crystal, space group, case, method, remark, result, experimental value
O8SnTa2Ti, P2/m, under 7.5 GPa pressure, DFT (r2SCAN), -, volume 11.3 Å³ per atom, -
AgMo, R-3m, -, N12, -, volume 16.1 Å³ per atom, -
Nb3Ni4Ru5, Pmmm, -, r²SCAN+rVV10+SOC, -, volume 13.3 Å³ per atom, -
ordered Al0.5Ga1.5O3, R3, -, DFT (PBEsol), -, hole mass (harmonic mean over directions) 1.448 m_e, -
Cd3PbTe4, Pm-3m, -, PET-MAD-S 1.6 (machine-learned potential), -, volume 30.0 Å³ per atom, -
Hg7S2Te5, R3m, -, Stillinger-Weber (force field), -, shear modulus (Hill average) 16.02 GPa; Young's modulus (Hill average) 43.25 GPa; elastic constant C11 71.63 GPa; elastic constant C12 38.04 GPa; elastic constant C13 34.69 GPa; elastic constant C33 74.47 GPa, -
Co4Ge6Nb, I-42m, -, PET-OMat-S (machine-learned potential), -, bulk modulus 140 GPa, -
MoTi, P4/nmm, at the lattice parameters of MoW, DFT (r2SCAN), -, density of states within about 0.2 eV of the Fermi level 1.347 states/eV per atom; mean Fermi velocity 3.434 10⁵ m/s, -
PdPt2Se6, P-31c, -, HSE06+D3(BJ), doubtful: it includes the strain energy of another functional's geometry, formation energy -0.40 eV per atom, -
SiSe2, Ibam, at 6 GPa, HSE06+D3, -, calculated band gap 2.06 eV, SiSe2 (phase not stated) at ambient pressure: band gap = 2.4 eV
AgCu4Ni5Sb2, Cm, -, hybrid DFT (HSE06), -, calculated band gap 0.00 eV, -
Mo3Se5Te3Ti, Cm, +1.5% equibiaxial strain in (100), r²SCAN+D3(BJ), -, "density of states within about 0.4 eV of the Fermi level 0.380 states/eV per atom; energy relative to the unstrained cell 4.600 meV/atom; mean in-plane stress, positive in tension 2.100 GPa", -